DFT results

| Crystal | Case | Method | Remark | E_B(Hf 4f7/2) (adsorbate-free surface E_vac = 0, calibrated to one experimental line) [eV] |
|---|---|---|---|---|
| surface-hydroxylated m-HfO2(-111) (2.3 OH_t and 2.3 OH_br per nm²) | surface Hf atom (bonded to 6 O, and to N of the adsorbate; 1.8 Å below the adsorbate-free surface's top heavy atom; one of 2 alike) beside the adsorbed product of the step O-Hf(C5H5)(NMe2)2* + O → O-Hf(C5H5)(NMe2)(NMeCH2)* + OH (earlier: HfCp(NMe2)3 binds at O-H and loses NMe2 as HNMe2), at a coverage of 0.76/nm² | HSE06 ΔSCF on r2SCAN+rVV10 geometries | its lab check passed, but had no case like this; its calibration, in a metal, may not carry over; the product may have lower forms; less sure for a transition metal in a compound | 21.28 |